First-principles data

Crystal & Symmetry & Case & Functional & Remark & Result \\
\hline
FeCo$_{2}$In$_{4}$ & I4/mmm & - & DFT-r2SCAN & doubtful & volume 17.6 Å3/atom \\
Sr$_{2}$Au & I4/mcm & - & PET-MAD-S 1.6 (machine-learned potential) & - & elastic stiffness constant C$_{44}$ 5.82 GPa; Voigt-Reuss-Hill Poisson ratio ν$_{VRH}$ 0.325; longitudinal acoustic velocity (polycrystalline average) 2.622 km s⁻¹; transverse elastic wave velocity in the polycrystal 1.335 km s⁻¹; θ$_{D}$ from elastic constants 135.0 K \\
Cs$_{2}$AgBiCl$_{6}$ double perovskite & - & - & DFT-r2SCAN & - & total (electronic + ionic) dielectric constant 11.0 \\
InGa$_{3}$Al$_{3}$Sb$_{7}$ & R3m & - & DFT-r2SCAN & doubtful: the gap is so narrow that the bands may be inverted & m$_{e}$* 0.04 mₑ \\
HfMoVN$_{3}$ & Imm2 & - & DFT-PBEsol & - & volume 10.1 Å3/atom \\
Mg$_{2}$CdO$_{3}$ & Cmcm & - & PET-OMat-S (machine-learned potential) & - & volume 11.2 Å3/atom \\
Mn5Al3 & Im-3m & - & DFT-r2SCAN & - & N(E) within ~0.2 eV of E$_{F}$ 0.668 states/eV per atom; spin polarization near the Fermi level -35.95 %; largest local magnetic moment (spin contribution) 3.644 μ_B \\
NaSnAs & P3m1 & - & DFT-PBEsol & - & bulk modulus B 29 GPa \\
Sc$_{2}$HfInC & P4/mmm & - & DFT-r2SCAN & - & length of lattice vector a 4.523 Å; c 4.512 Å; ρ$_{calc}$ 7.111 g/cm^3; average nearest-neighbour interatomic distance 2.446 Å; mean bond length at the In site for 12-fold coordination 3.196 Å \\
ScSbS$_{2}$ & P1 & - & rev-vdW-DF2 & - & m$_{e}$* 0.57 mₑ \\
MgLaNi2Ga2 & C2/m & - & vdW-DF3-opt2 & - & volume 17.7 Å3/atom \\
Ba$_{2}$Cu & P-3m1 & - & SOGGA & - & lowest zone-center optical phonon frequency (negative if imaginary) 55.74 1/cm \\
CoPdP & P4/nmm & - & r²SCAN+rVV10 & - & volume 12.3 Å3/atom \\
AcHgO$_{6}$I & P312 & - & r²SCAN+D3(BJ) & - & formation energy from the elements -1.42 eV per atom \\
CaPtGeSi$_{2}$ & I4mm & - & optB88-vdW & - & volume 18.8 Å3/atom \\
InAl3AsSb3 & P3m1 & - & vdW-DF-C09 & - & volume 29.4 Å3/atom \\
MnP-type PdSi & Pnma & -2.4% biaxial strain in the (100) plane & LAK & - & N(E) within ~0.2 eV of E$_{F}$ 0.261 states/eV per atom \\
Hf$_{2}$NbPt & Fm-3m & - & DFT-PBEsol & - & formation energy from the elements -0.50 eV per atom \\
V$_{5}$Pt$_{3}$ & P-4m2 & - & DFT-r2SCAN & - & ρ$_{calc}$ 12.48 g/cm^3; average nearest-neighbour interatomic distance 2.455 Å; length of lattice vector a 4.738 Å; c 4.978 Å; mean distance between the V site and its first-shell neighbors 2.454 Å \\
La$_{2}$CuAl$_{3}$ & P3m1 & - & SG4 & - & formation energy from the elements -0.35 eV per atom \\
Au2Al2Se3Te & C2 & at 6 GPa & DFT (LDA) & - & volume 21.3 Å3/atom \\
Sn$_{2}$HgZn$_{3}$Te$_{6}$ & P3m1 & - & PBEsol0 & - & computed E$_{g}$ (direct) 1.518 eV \\
K3RbGe2As4 & Cm & - & DFT-PBEsol & doubtful & total (electronic + ionic) dielectric constant 12.5 \\
In$_{2}$Ga$_{3}$P$_{4}$Sb & R3m & (0001) in-plane biaxial strain of +1.6%, no out-of-plane cell relaxation & DFT-HSE06 & - & computed band-gap energy 0.30 eV \\